Simulation summary

At the DFT (r2SCAN) level, monoclinic GaIn3Y4Se2 (Pm, no. 6) (ε = +2.4% along [010], all other strain components zero) (remark: without LO-TO splitting) shows an ω_max(Γ) of 217 cm^-1.
According to HISS, CrB-type ScSi (Cmcm) (-3% uniaxial strain along [010]) has a lowest zone-center optical phonon frequency (negative if imaginary) of 207.1 cm^-1.
At the PET-OMAD-S (machine-learned potential) level, monoclinic TiZr2Mg3N6 (C2/m, no. 12) shows a polycrystalline transverse sound velocity of 5.180 km/s and a Debye temperature ΘD from the average sound velocity of 772.1 K.
According to PBEsol+D3(BJ), monoclinic Zn2LiNaRb2O4 (Cm, no. 8) (remark: doubtful: it includes the strain energy of another functional's geometry) has a formation energy from the elements of -1.48 eV per atom.
At the hybrid DFT (HSE06) level, tetragonal CuHfGeSi (P4/nmm, no. 129) shows a volume per atom of 15.7 Å3/atom.
At the HSE12 level, tetragonal Ga3ZnCa (I-4m2, no. 119) shows a bulk modulus B0 of 61 GPa.
According to DFT (PBEsol), YSc2In2N5 (Imm2) (remark: doubtful) has an εs of 52.0.
At the r²SCAN+D3(BJ)-ATM level, rhombohedral ZrBi2SrO6 (R3, no. 146) shows a directional harmonic mean hole mass ⟨1/mh*⟩⁻¹ of 3.387 m_e.
At the DFT (LDA) level, CaCuO2 (P4/mmm) (-0.75% uniaxial strain along [110]) shows a volume per atom of 11.0 Å3/atom.
At the DFT (PBEsol) level, monoclinic ordered Ga0.5Al0.5P (P21/m, no. 11) shows a formation energy from the elements of -0.29 eV per atom.
At the r²SCAN+rVV10 level, tetragonal PdCo2Sc3 (P4/mmm, no. 123) shows a volume per atom of 16.1 Å3/atom.
At the vdW-DF2 level, orthorhombic ordered In0.25Al0.75Sb (Pmm2, no. 25) (-0.8% axial strain in the [100] direction) shows a volume per atom of 33.7 Å3/atom.
According to DFT (PBEsol), cubic Sn2Ni (Fm-3m, no. 225) has an isotropic shear modulus μ (Hill approximation) of 34.98 GPa, an isotropic Young's modulus in the Voigt–Reuss–Hill (VRH) scheme of 93.50 GPa, a C11 of 159.2 GPa, a C12 of 63.35 GPa, a C44 of 28.29 GPa and a Voigt-Reuss-Hill Poisson ratio ν_VRH of 0.337.
At the PET-MAD-S 1.6 (machine-learned potential) level, monoclinic Cd2MgTeSe2 (C2/m, no. 12) shows a Γ-point frequency of the computational cell's topmost phonon branch of 232.3 cm^-1.
At the WC level, CsKIn2Pb2 (P4mm) (+3.38% shear strain between [100] and [001]) (remark: doubtful) shows a density of electronic states g(E) within roughly 0.2 eV on either side of the Fermi level of 0.170 states/eV per atom.
At the hybrid DFT (HSE06) level, cubic InCaF6 (Fm-3m, no. 225) shows a bulk modulus B0 of 52 GPa.